| compound | symmetry | case | theory | volume per atom [A^3/atom] |
|---|---|---|---|---|
| Nb3WO8 | Cmmm | at 12 GPa | PET-MAD-S 1.6 (machine-learned potential) | 11.1 |